SnAuEr (10$\bar{1}$0) surface (P6$_{3}$mc, no. 186), 4.0 Å film / DFT-r2SCAN / surface energy: 1.08 J/m2
Ru$_{3}$Zr$_{2}$Hf (10$\bar{1}$0) surface (P$\bar{3}$m1, no. 164), 11.8 Å film / PET-MAD-S 1.6 (machine-learned potential) / surface energy: 2.56 J/m2
CoZrHfSi$_{2}$ (100) surface (I$\bar{4}$m2, no. 119), 3.8 Å film / DFT-HSE06 (remark: doubtful: it includes the strain energy of another functional's geometry) / surface energy: 1.67 J/m2
AuCs$_{2}$Br$_{7}$ (100) surface (I4/mmm, no. 139), 4.0 Å film / BLYP (remark: doubtful: it includes the strain energy of another functional's geometry) / surface energy: 0.09 J/m2
InAg$_{2}$BS$_{4}$ (100) surface (I$\bar{4}$, no. 82), 13.9 Å film / DFT-PBEsol / surface energy: 0.67 J/m2
Hf$_{6}$Sb$_{2}$As (10$\bar{1}$0) surface (P$\bar{6}$2m, no. 189), 6.5 Å film / DFT-r2SCAN / surface energy: 1.43 J/m2
Co$_{2}$Fe$_{3}$Mn (010) surface (Cmmm, no. 65), 17.9 Å film / DFT (LDA) (remark: doubtful: it includes the strain energy of another functional's geometry) / surface energy: 3.28 J/m2
CoZrGe (001) surface (Pnma, no. 62), 7.1 Å film / PET-OMat-S (machine-learned potential) / surface energy: 2.10 J/m2
Ni$_{2}$SeTe$_{2}$ (001) surface (P$\bar{1}$, no. 2), 9.9 Å film / BLYP (remark: doubtful: it includes the strain energy of another functional's geometry) / surface energy: 0.04 J/m2
Co$_{2}$TiP$_{2}$ (11$\bar{2}$0) surface (P$\bar{3}$m1, no. 164), 7.2 Å film / DFT (LDA) (remark: doubtful: it includes the strain energy of another functional's geometry) / surface energy: 2.52 J/m2
Ni$_{2}$CoSi$_{6}$ (100) surface (C2/m, no. 12), 5.7 Å film / DFT-r2SCAN / surface energy: 1.71 J/m2
GaIn$_{5}$As$_{2}$Sb$_{4}$ (100) surface (C2, no. 5), 13.4 Å film / HISS (remark: doubtful: it includes the strain energy of another functional's geometry) / surface energy: 0.49 J/m2
Al$_{2}$Sr$_{3}$Ge$_{2}$ (010) surface (Immm, no. 71), 7.2 Å film / DFT-HSE06 (remark: doubtful: it includes the strain energy of another functional's geometry) / surface energy: 0.88 J/m2
IrTe$_{5}$ (010) surface (C2/m, no. 12), 6.1 Å film / MS1 (remark: doubtful: it includes the strain energy of another functional's geometry) / surface energy: 0.50 J/m2
In$_{2}$Pd$_{8}$La (010) surface (P$\bar{1}$, no. 2), 18.5 Å film / r²SCAN+SOC (remark: doubtful: it includes the strain energy of another functional's geometry) / surface energy: 1.31 J/m2
Mg2Zn2Al (P4/mbm), (100) surface, 13.2 Å film / PET-OMAD-S (machine-learned potential) / surface energy: 0.98 J/m2